DFT-PBEsol predicts that CGeY3 in Pnma, No. 62 has a magnetic moment of 0.0 μB/atom.